compound, symmetry, functional, remark, result
Ba6As2I3Cl, "C2/m, no. 12", r2SCAN+rVV10, -, nearest neighbours (Ba–As) 3.21 Å; nearest neighbours (Ba–Cl) 3.28 Å; nearest neighbours (Ba–I) 3.53 Å
CaLa2Sn, "P4/mmm, no. 123", r2SCAN, -, nearest neighbours (Ca–Sn) 3.55 Å; nearest neighbours (La–La) 3.55 Å
Tl2Ca3F8, "C2/m, no. 12", r2SCAN+rVV10, -, electron mass (along c) 0.79 m_e; electron mass (along b) 1.4 m_e; electron mass (normal to the bc plane) 2.1 m_e
InAl2N3, Cmc21, r2SCAN, -, electron mass (along b) 0.28 m_e; electron mass (along c) 0.28 m_e; electron mass (along a) 0.29 m_e
Hf2V3Fe, "R-3m, no. 166", r2SCAN, -, log moment slope with log volume 9.21; hydrostatic bulk modulus 115 GPa
Sc2CoPd, "P4/mmm, no. 123", r2SCAN, -, volume 16.9 Å³/atom
BaCa4, "R-3m, no. 166", r2SCAN, -, volume 47.0 Å³/atom
VPd2Au6, "C2/m, no. 12", r2SCAN, -, elastic constant (C44) 54.9 GPa; elastic constant (C55) 41.8 GPa; elastic constant (C66) 60.5 GPa; elastic constant (C15) 0.9 GPa; elastic constant (C25) 0.1 GPa; elastic constant (C35) 0.3 GPa
BaBe2Cl6, "C2/c, no. 15", r2SCAN+SOC, -, r2SCAN gap with the coupling 5.39 eV
CaAlPO, "Pmc21, no. 26", r2SCAN, -, quadrupole coupling size (Al) 6.12 MHz; highest NQR line (Al) 1.83 MHz; field gradient Vzz (P) -3.78 ×10²¹ V/m²; field gradient's asymmetry (P) 0.96; field gradient Vzz (O) 4.09 ×10²¹ V/m²; field gradient's asymmetry (O) 0.78
Mg2ZrS4, "Cmcm, no. 63", r2SCAN, -, volume 18.8 Å³/atom
La5Pb3Se, P63/mcm, r2SCAN, -, magnetisation 0.039 T; spin polarisation at Fermi level 80 %
Y2Ag2Te3S, "Cm, no. 8", r2SCAN+rVV10, -, electron mass (normal to the ab plane) 0.30 m_e; electron mass (along b) 0.74 m_e; electron mass (along a) 4.9 m_e
ScMgPt5Si2, "P4/mmm, no. 123", r2SCAN, -, states at Fermi level with spin-orbit coupling 0.44 per eV per atom; cohesive energy with spin-orbit coupling 5.42 eV/atom
TlPbCeCl6, "P-31c, no. 163", r2SCAN+U, -, distance to the next valence band of its spin 0.00 eV; distance to the valence top of the other spin 1.21 eV
CoRuRh2, "P4/mmm, no. 123", r2SCAN, -, colour CIELAB (L*) 90; colour CIELAB (a*) 0.00; colour CIELAB (b*) 1; colour CIELAB (C*) 2
Na2Al2SnO6, "P-31m, no. 162", r2SCAN, -, hole mass (in the ab plane) 12 m_e; hole mass (along c) 2.8 m_e
Mg2Pd4SnSb, "R-3m, no. 166", r2SCAN, -, calculated band gap 0.00 eV
YScTi2Ge2, "P4mm, no. 99", r2SCAN, "metallic, and in good metals electrons carry most of the heat", bulk over shear modulus 1.58; longitudinal sound speed 5.84 km/s; transverse sound speed 3.42 km/s; mean sound speed 3.79 km/s; Debye temperature 417 K; minimum lattice thermal conductivity 0.96 W/(m K)
NpSeF, P-6m2, HSE06, -, calculated band gap 1.42 eV
KZn2AsH2, "P21/m, no. 11", r2SCAN, -, volume 19.6 Å³/atom
CsSrFeF6, "Imma, no. 74", r2SCAN+U shifted to the HSE06 gap, -, refractive index at 589 nm (along a) 1.49; refractive index at 589 nm (along b) 1.51; refractive index at 589 nm (along c) 1.51
RuIrGaAl, "F-43m, no. 216", r2SCAN, -, "electrons per atom (filled shells, Ga 4p) 2.1; band centre from the Fermi level (filled shells, Ga 4p) -4.43 eV; electrons per atom (filled shells, Al 3p) 2.0; band centre from the Fermi level (filled shells, Al 3p) -4.37 eV"
C12H14FeN4O6, "P-1, no. 2", r2SCAN+rVV10, -, calculated least direct gap 0.68 eV
LaPd4Au, "F-43m, no. 216", r2SCAN, -, reflectance (450 nm) 54 %; reflectance (550 nm) 55 %; reflectance (633 nm) 51 %; reflectance (650 nm) 51 %
KSbF6, Ia-3, r2SCAN, -, field gradient Vzz (K) 2.47 ×10²¹ V/m²; field gradient's asymmetry (K) 0.00; quadrupole coupling size (K) 3.61 MHz; highest NQR line (K) 1.80 MHz; field gradient Vzz (Sb) -0.87 ×10²¹ V/m²; field gradient's asymmetry (Sb) 0.00
Y4Pd3Sn, "Pmm2, no. 25", r2SCAN, -, interband ε2 (0.5 eV) 38; interband ε2 (0.75 eV) 29; interband ε2 (1 eV) 34; interband ε2 (1.25 eV) 26; interband ε2 (1.5 eV) 22; interband ε2 (2 eV) 13
CaBi2F11, "Ibam, no. 72", r2SCAN, -, formation energy -2.51 eV/atom
Zr10Sn7, "P-31m, no. 162", r2SCAN, -, mean Bader charge (Zr) 1.12 e; mean Bader charge (Sn) -1.60 e
Y4Sb2AsTe, "P2/m, no. 10", r2SCAN+rVV10, -, states at the Fermi level per eV per atom of its element (Te 5p) 0.054
NiPd5Se8, F-43m, r2SCAN, "metallic, and in good metals electrons carry most of the heat", bulk over shear modulus 4.60; longitudinal sound speed 4.21 km/s; transverse sound speed 1.73 km/s; mean sound speed 1.95 km/s; Debye temperature 213 K; minimum lattice thermal conductivity 0.57 W/(m K)
LaRhBi, "P-62m, no. 189", r2SCAN, -, wavelength (dip in reflectance) 720 nm; reflectance (dip in reflectance) 46 %